{"compound": "Ni2Ti", "space_group": "Cmcm, orthorhombic", "method": "MACE-MPA-0 (machine-learned potential)", "formation energy [eV/atom]": -0.42}
{"compound": "Au4Rb4Se2TeS", "space_group": "Imm2, orthorhombic", "method": "HSE06", "calculated band gap [eV]": 2.63}
{"compound": "Al2RhPt", "space_group": "Fm-3m, cubic", "method": "MS2", "remark": "doubtful: it includes the strain energy of another functional's geometry", "formation energy [eV/atom]": -0.98}
{"compound": "Hg7S2Se3Te2", "space_group": "R3m, rhombohedral", "method": "HSE12s", "volume [Å³/atom]": 30.0}
{"compound": "Cd3Be2STe4", "space_group": "Imm2, orthorhombic", "method": "HSE06", "mean distance from Cd to its nearest neighbour [Å]": 2.737}
{"compound": "Mn4Fe3Ni", "space_group": "P4/mmm", "method": "r2SCAN", "density [g/cm³]": 7.541, "mean distance to the nearest neighbour [Å]": 2.499, "lattice constant a [Å]": 2.844}
{"compound": "VTiTaN3", "space_group": "P3, trigonal", "method": "r2SCAN", "resistivity from phonons at 300 K (in the basal plane) [μΩ cm]": 40.75, "resistivity from phonons at 300 K (along c) [μΩ cm]": 30.25, "electron-phonon coupling constant λ": 0.336, "electrons' mean free path at 300 K [nm]": 7.221}
{"compound": "CuIrHf", "space_group": "Cmcm, orthorhombic", "system": "+1.6% biaxial strain in the (010) plane, other dimensions held", "method": "AM05", "density of states within about 0.2 eV of the Fermi level [states/eV per atom]": 0.588, "energy relative to the unstrained cell [meV/atom]": 10.65, "mean in-plane stress, positive in tension [GPa]": 6.804}
{"compound": "V6SiAs", "space_group": "Pm-3, cubic", "method": "r²SCAN-L", "volume [Å³/atom]": 13.0}
{"compound": "Zn4SSe2Te", "space_group": "P-4m2, tetragonal", "method": "r2SCAN", "lowest optical phonon at the zone centre (negative if imaginary) [cm⁻¹]": 53.83, "mean electronic relative permittivity": 6.591, "long-wavelength refractive index (mean over directions)": 2.567}
{"compound": "Al5Hf3B", "space_group": "R32, rhombohedral", "method": "PBEsol", "bulk modulus [GPa]": 125}
{"compound": "LiZn2GaS4", "space_group": "I-42m", "method": "HSE06", "electron effective mass [m_e]": 0.24}
{"compound": "Hg4S2SeTe", "space_group": "I-42m", "method": "PBEsol", "remark": "without LO-TO splitting", "highest zone-center phonon [cm-1]": 250}
{"compound": "InMgBr2Cl", "space_group": "P4/mmm, tetragonal", "method": "HSE06", "lattice constant a [Å]": 5.367, "lattice constant c [Å]": 4.888, "density [g/cm³]": 3.944, "mean distance to the nearest neighbour [Å]": 2.777, "mean distance from Br to its 2 nearest neighbours [Å]": 2.683}
{"compound": "IrLaSr", "space_group": "Cmcm, orthorhombic", "method": "vdW-DF", "density of states within about 0.2 eV of the Fermi level [states/eV per atom]": 0.671}
{"compound": "AgBS2", "space_group": "I-42d, tetragonal", "system": "-3% biaxial strain in the (001) plane", "method": "r2SCAN", "volume [Å³/atom]": 15.8}